We ran optB88-vdW//r²SCAN+rVV10 on bis(tert-butylimido)bis(dimethylamido)molybdenum adsorbed on a full inhibitor layer of acetic acid (bound by AcOH + OH* → C2H3O2* + H2O; 3.4 per nm²), less one molecule per cell, on amorphous SiO2 surface with an OH density of 4.1 nm⁻² (lateral cell area: 1.45 nm²) (remark: not checked against measurements; one patch of a glass that a learned potential made; the slab has a lower form) and found that its E_ads of the molecule (negative = bound) is -1.30 eV. When a Ga atom (bonded to 4 O; 3.58 Å from the defect) at an O vacancy (charge +2; the missing O was bonded to 2 In and 1 Zn; nearest metals In at 2.5 Å, Zn at 2.6 Å, In at 2.7 Å, Ga at 3.3 Å and Ga at 3.6 Å) in low-density a-InGaZnO4 (ρ = 4.75 g/cm³) is calculated with r²SCAN (remark: such values missed their lab check; a learned potential made the glass; the structure isn't a minimum in HSE06; includes a lasting rearrangement of the glass), the gallium-71 quadrupolar coupling C_Q is -22.4 MHz and the electric field gradient asymmetry parameter is 0.43. When a C atom (bonded to O and Mo; one of 6 alike) of gaseous hexacarbonylmolybdenum (Mo(CO)6) (isolated gas-phase molecule) is calculated with HSE06 ΔSCF on r²SCAN+rVV10 geometries (remark: its lab check passed, but lacked some of these elements), the C 1s BE (vs. E_vac, one-point calibration to experiment) is 293.77 eV and the C 1s binding energy shift relative to C bonded to 4 H in gas-phase CH4 is 2.93 eV. When the indium phosphide InP (space group F-43m, No. 216) (fully relaxed (001)[100] shear deformation) is calculated with r²SCAN, the separation of the indium–phosphorus neighbours most extended by the load when sheared to 0% strain is 2.558 Å, the separation of the indium–phosphorus neighbours most extended by the load when sheared to 1.4% strain is 2.561 Å, the separation of the indium–phosphorus neighbours most extended by the load when sheared to 3.5% strain is 2.568 Å, the separation of the indium–phosphorus neighbours most extended by the load when sheared to 7% strain is 2.580 Å, the separation of the indium–phosphorus neighbours most extended by the load when sheared to 10.5% strain is 2.594 Å and the separation of the indium–phosphorus neighbours most extended by the load when sheared to 14% strain is 2.609 Å. We ran B2GP-PLYP-D3(BJ)//ωB97X-D3(BJ) on Br⁺ fragment ion production via e⁻ + SiBrI2 → SiI2 + Br⁺ + 2e⁻ in the gas phase (remark: not checked against measurements) and found that its thermochemical reaction threshold ΔE(0 K) is 13.98 eV. We ran r²SCAN+rVV10 on a Cl atom (in Cl2In; bonded to In) of reacted InCl3 (split into Cl2In (on Ir) and Cl (on Ir)) on bare Ir(111) surface (θ = 0.98 nm⁻²) (remark: other products may be lower) and found that its interatomic distance between bonded Cl and In atoms is 2.31 Å and its vertical position with respect to the top non-H surface atom prior to adsorption is 4.5 Å. When Si(NMe2)4 adsorbed on hydroxylated α-Al2O3(0001), with 15.3 bridging OH per nm² (coverage 0.73 per nm², intact) is calculated with ωB97M-V//r²SCAN+rVV10 (remark: not checked against measurements), the Ead (negative values indicate attraction to the surface) is -0.95 eV. When aqueous [MoO2(OH)(H2O)3]⁺ (distorted octahedral, singlet) is calculated with B3LYP-D4/C-PCM with no outer waters, the length of the terminal Mo–oxo bond is 1.693 Å, the d(Mo–OH) is 1.879 Å, the shortest molybdenum–water bond length is 2.191 Å and the d_max(Mo–OH2) is 2.300 Å. We ran r²SCAN on Al on W's site in amorphous Ru46W28N26 (mean over sites) (remark: not checked against measurements; a learned potential made the glass; only 1 site gave a value; sites were chosen for an easy hop of the host's atom) and found that its impurity–vacancy binding energy with a neighboring V_W (positive values mean attraction) is 0.27 eV. We ran r²SCAN ΔSCF on r²SCAN+rVV10 geometries on a surface Zr atom (bonded to 6 O, and to Cl of the adsorbate; 1.5 Å below the adsorbate-free surface's top heavy atom) beside intact adsorbed MoO2Cl2 on hydroxylated m-ZrO2(-111) at a bridging OH coverage of 4.5 nm⁻² (θ = 0.75 nm⁻²) (remark: its lab check passed, but had no case like this; a bond of the surface opens; less sure for a transition metal in a compound) and found that its Zr 3d5/2 relative binding energy (substrate line set to zero) is 0.12 eV, its initial-state component of the Zr 3d5/2 binding energy shift with respect to the substrate line is 0.07 eV and its final-state contribution to the Zr 3d5/2 core-level shift relative to the substrate peak is 0.05 eV. We ran r²SCAN on F interstitial in amorphous In-Ga-O (In:Ga = 3:1) (fluoride-type F with two In nearest neighbors (2.05, 2.18 Å), defect in the -1 state) (remark: a learned potential made the glass) and found that its highest defect-mode frequency in the harmonic, fixed-host approximation is 437 1/cm and its Bader effective charge of that F is -0.77 e. When the gas-phase abstraction reaction of H atoms with MoCl5 to give MoCl4 and HCl is calculated with ωB97M-V//ωB97X-D3(BJ), the Eckart tunnelling factor κ at 100 °C for the highest TS is 1.1, the Eckart tunnelling factor κ at 200 °C for the highest TS is 1.1, the Eckart tunnelling factor κ at 300 °C for the highest TS is 1 and the Eckart tunnelling factor κ at 400 °C for the highest TS is 1. We ran r²SCAN+rVV10 on the reaction O-H* + HfCl4 → O-HfCl3* + HCl on β-Si3N4(0001) with 6.0 OH/nm² and 6.0 NH/nm² (lateral cell area: 1.50 nm²) (remark: this method missed its lab check on barriers; a lower path may exist; the slab has a lower form) and found that its TS energy relative to separated reactants is 0.10 eV. When interstitial Cu in amorphous MgAl2O4 (charge state +2, EF at midgap, averaged over the lowest-energy site of each cell) is calculated with DD-PBE0 on r²SCAN geometries (remark: not checked against measurements; a learned potential made the glass), the incorporation energy relative to an isolated Cu atom is -1.55 eV. We ran r²SCAN+rVV10 on the removal of one surface atom as Al(g) on bare Al(110) (0.90 nm² cell) (remark: not checked against measurements; an upper bound) and found that its removal energy of the most easily removed site found, with surface species providing any ligands is 3.92 eV. We ran RPBE-D3//r²SCAN+rVV10 on EtI adsorbed on amorphous Si2N2O with 1.7 NH2, 3.4 OH and 3.4 NH per nm² (adsorbed without dissociation, 0.85/nm²) (remark: not checked against measurements; one small patch, and a learned potential made the glass; the surface is metastable, as it has a lower form) and found that its Ead (negative values indicate attraction to the surface) is -0.55 eV.